formula; symmetry; case; functional; remark; m_h* (harmonic average over directions) [m0]
HfZrSr₂O₆; Pmm2, #25; -; rSCAN; doubtful; 1.381
Ta₂LiKO₆; R3, #146; -; PBEsol; doubtful; 1.921
BiCuBr₂I₂; P2/m, #10; P = 6 GPa; vdW-DF-C09; doubtful; 0.685
Ge₃Si₃N₈; P-6, #174; -; PBE; doubtful; 4.517
AlGa₂ScN₄; Pm, #6; -; PBEsol; doubtful; 0.589
Sb2O5; P21/c; -; PBEsol; -; 0.859
Li2O; Fm-3m; at 3 GPa; PBEsol; -; 1.297
AuAsSSe; R3m, #160; P = 3 GPa; PBEsol; -; 0.499